Simulation summary

| Compound | Case | Theory | Remark | C_Q(¹⁷O) [MHz] |
|---|---|---|---|---|
| amorphous InGaZnO₄ | O atom (bonded to 2 In and 1 Zn at 1.88 to 2.10 Å), undefected host, quenched structure no. 3 | LAK on r2SCAN geometries | such values missed their lab check; a learned potential made the glass | 4.60 |